According to r2SCAN+rVV10, OSc3 in No. 182 has a volume of 17.7 Å³ per atom.
According to r²SCAN, CMoNNb in No. 160 (at 5 GPa) has a volume of 10.6 Å³ per atom.
According to rVV10, Mg2Al2Te4Se in P-3m1 (+1% uniaxial strain along [1-100]) has a volume of 29.5 Å³ per atom.
According to DFT-LDA, half-Heusler GePtTi in No. 216 (-1% uniaxial strain along [001]) has a volume of 17.0 Å³ per atom.